| crystal | space group | case | method | remark | result |
|---|---|---|---|---|---|
| bare CoO(100) | - | reaction Co* + WCl6(g) → [1 W in Co's place, with 4 Cl adsorbed]* + CoCl2(g) at a top Co atom (originally bonded to 5 O), 1.42 nm² cell | RPBE//r2SCAN+rVV10 | not checked against measurements | energy change of the conversion reaction -3.09 eV |
| β-Si3N4(0001) surface with 6.0 NH2 and 6.0 NH groups per nm² | - | etch step (*N)2(*NH)SiF + HF(g) → (*N)(*NH)SiF2 + *NH (HF breaking the Si-N back bond (to *N)), 1.50 nm² surface cell | transition-state theory on ωB97M-V//r2SCAN+rVV10 with a CCSD(T) cluster correction | r2SCAN+rVV10 missed its lab check on barriers | log10 of the rate of passing over the activation barrier in s⁻¹ per available site, gas reactant at 1 Torr, 250 °C -5.6; log10 of the rate of passing over the activation barrier in s⁻¹ per available site, gas reactant at 1 Torr, 600 °C -2.6; base-10 logarithm of the forward rate constant in s⁻¹ at 25 °C, with the adsorbed state as the initial state -11.6; base-10 logarithm of the forward rate constant in s⁻¹ at 250 °C, with the adsorbed state as the initial state -1.4; base-10 logarithm of the forward rate constant in s⁻¹ at 600 °C, with the adsorbed state as the initial state 4.0 |
| monoclinic ZrO2 | P21/c | Al on Zr's site next to C on O's site, charge +2, spin 1/2, on the O site with 3 Zr at a mean 2.09 Å, about C1 symmetry, nucleus: Zr with 7 O at 2.08 to 2.30 Å, 3.21 Å from the atom with the most spin | r2SCAN on HSE06 geometries | the isotropic part is numerically unsure by about 3 MHz; the isotropic part lacks core polarization; in a test radical the isotropic part was over 25% off the all-electron value | ⁹¹Zr isotropic hyperfine coupling constant -20.9 MHz |
| silicon carbodiimide nitride | Aea2 | Pd incorporated on the Si sublattice (PdSi), for atomic reservoirs at Δμ(Pd) = 0 eV and Δμ(Si) = -2.98 eV, zero being the pure element | r2SCAN with HSE06 band edges | the host itself is unstable; the chemical potentials are unsure; not converged with the cell's size; an unsure finite-size correction; not checked against measurements | E_f(q = -3, EF = E_VBM) 15.00 eV; E_f(q = -4, EF = E_VBM) 20.77 eV |
| alpha-quartz silica | - | P-P pair (PSi–PSi), spin magnetic moments of 0 and 1 μB in charge states +2 and +1, respectively | DD-r2SCAN + one-dimensional multiphonon theory with HSE06 coupling | one charge is never the lowest (negative U); the pair isn't bound at some charges; one vibration describes it poorly; from an extrapolated curve; near or past the s-wave limit, so it only shows fast capture; such values missed their lab check badly, and real capture can be far faster | direct multiphonon-emission cross section for conduction-band electron capture at 300 K, q = +2 5.9e-12 cm² |
| hafnium disilicide | Cmcm | free-standing [001] nanowire (d = 1.3 nm), 30 atoms per unit cell, composition Hf10Si20 | r²SCAN | not checked against measurements | E − E_bulk per atom at 0 K 0.578 eV/atom; excess energy per unit nominal surface area at 0 K 1.87 J m-2 |
| amorphous In-Ga-Zn oxide (In:Ga:Zn = 1:2:1) | - | O atom (bonded to 2 In and 1 Zn at 2.04 to 2.15 Å), defect-free, quenched sample 5 | LAK on r2SCAN geometries | such values missed their lab check; a learned potential made the glass | ¹⁷O QCC (C_Q) -2.54 MHz |
| Me-amd adsorbed on Ru(10-15) precovered with 13.3 O per nm² | - | 1.35 nm² cell, Me-amd: N,N'-dimethylacetamidinate | rev-vdW-DF2 | the layer rearranges into a higher form than its reference, and a lower one may exist; the search may have missed a lower arrangement of the layer | total net Bader charge summed over the adsorbate atoms 0.04 e; ΔΦ_ads -1.33 eV; top harmonic vibrational frequency of the adsorbed species 3073 cm-1 |
| monoclinic HfO2(010) sandwiched between TiN(001) electrodes with an excess of 7.5 O atoms/nm² | - | N atom (bonded to 1 N at 1.40 Å and 3 Ti at 2.01 to 2.07 Å; 2.6 Å from the defect's centre; in the electrode's outer plane) at interstitial O (0.3 Å into the electrode from the electrode's outer plane) in a stack | r2SCAN ΔSCF | atoms' shifts narrowly missed their lab check; one small model of the interface; includes a wider rearrangement of the stack; atoms move off their sites | N 1s core-electron binding energy (CEBE) from the Fermi level, with one-line calibration to experiment 397.55 eV; N 1s XPS chemical shift from the mean line of the electrode interior in the defect-free stack 0.49 eV |
| bare (111)-oriented aluminum surface | - | ordered monolayer of the carboxylic acid C7H5F9O2 (R-COOH → RCOO* + ½ H2, R = 1H,1H,2H,2H-perfluorohexyl), 2.9 molecules/nm², 1 per cell | BEEF-vdW on rev-vdW-DF2 geometries | this kind of calculation missed its lab check; such changes were mostly too negative; a thicker slab binds a little more weakly | coating-induced work function change -0.46 eV |
| amorphous In-Ga-Zn oxide (In:Ga:Zn = 4:1:1) | - | In atom (bonded to 5 O and 1 H; to 6 O without the defect; 2.06 Å from the defect) at an O vacancy holding two H (charge +2; as one H on metal and a hydroxyl; the missing O was bonded to 3 In and 1 Zn; nearest metals In at 2.1 Å, In at 2.3 Å, Zn at 2.3 Å, In at 2.6 Å and Ga at 3.3 Å) | r²SCAN | such values missed their lab check, which had only other elements; a learned potential made the glass | C_Q (e²qQ/h) of ¹¹⁵In 140 MHz; electric field gradient asymmetry parameter 0.26 |
| amorphous In-Ga oxide (In:Ga = 1:5) | - | Ga atom (with a share of the trapped electrons; neighbours O at 1.90, 1.96 and 2.08 Å; nearest metal In at 2.66 Å; 1.69 Å from the defect) at an O vacancy holding one H (charge -1; as H on metal; the missing O was bonded to 1 In and 2 Ga; nearest metals Ga at 1.7 Å, In at 1.9 Å, Ga at 2.1 Å, Ga at 3.1 Å and Ga at 3.6 Å) | r2SCAN ΔSCF | not checked against measurements; a learned potential made the glass; metals trap two of the electrons, and in HSE06 such forms are almost never as stable as charge +1; without the cell's charged background, about 0.2 eV higher per unit of positive charge | Ga 2p BE shift vs. mean Ga BE of the defect-free film -0.16 eV |